Q: What does DFT-r2SCAN give for Ba3Pt3AlZn2In3 [Cm, no. 8] (remark: doubtful)?
A: The energy of mixing from BaPtZnIn and BaPtAlIn in the R3m structure is -6.195 meV/atom.